Within DFT-r2SCAN, ordered Ba0.5Ca0.5N2 (C2, No. 5) (-1% (001) biaxial strain) is found to have a lowest optical phonon at the zone centre (negative if imaginary) of 123.1 cm⁻¹. L12 Ni3Pd (Pm-3m, No. 221) was studied in DFT (LDA), where its lowest optical phonon at the zone centre (negative if imaginary) equals 173.5 cm⁻¹. La4Sb2S3 (P-3m1, No. 164) was studied in r²SCAN+D3(BJ), where its lowest optical phonon at the zone centre (negative if imaginary) equals 29.36 cm⁻¹. Within DFT-HSE06, CaLiSn (I4/mmm, No. 139) (fixed CaLiBi cell) is found to have a lowest optical phonon at the zone centre (negative if imaginary) of 68.99 cm⁻¹.